Computed values

1. trigonal BiTeI (#156), neutral Bi vacancy, 27-atom supercell: r2SCAN+D3(BJ) net spin moment of the cell 3.002 μB, largest spin moment on one atom 0.410 μB
2. orthorhombic thorium rhenium boride (ThReB$_4$) (#65), (010) face, t$_{film}$ = 9.5 Å: DFT-r2SCAN density of states within about 0.2 eV of the Fermi level 0.372 states/eV per atom
3. SrCeO3 (P3m1), (11-20) surface, 3.9 Å film: SCAN (remark: doubtful: it includes the strain energy of another functional's geometry) surface energy 0.9 J/m2
4. Al4PAs2Sb (P3m1), (11-20) surface, 8.2 Å film: DFT-r2SCAN ionization potential 5.4 eV